Simulation summary

DFT (LDA) predicts that monoclinic PtPd8As2(110) surface (space group C2/m, #12) (film 3.8 angstroms in thickness) has a near-Fermi-level density of states (DOS, window half-width ≈ 0.2 eV) of 0.787 states/eV per atom. DFT-PBEsol predicts that tetragonal MnCo5(110) surface (space group P4/mmm, #123) (film 10.3 angstroms in thickness) (remark: doubtful) has a near-Fermi-level density of states (DOS, window half-width ≈ 0.2 eV) of 1.276 states/eV per atom, a spin polarization P close to the Fermi level of -49.46 % and a max. atomic spin moment ms of 3.406 Bohr magnetons. r2SCAN+rVV10 predicts that monoclinic Co2Ge3 (space group C2/c, #15) has a near-Fermi-level density of states (DOS, window half-width ≈ 0.2 eV) of 0.386 states/eV per atom. hybrid DFT (HSE06) gives the (11-20) surface of Co3Ag (space group P-6m2) (5.2 Å film) a near-Fermi-level density of states (DOS, window half-width ≈ 0.2 eV) of 0.294 states/eV per atom and a max. atomic spin moment ms of 2.154 Bohr magnetons.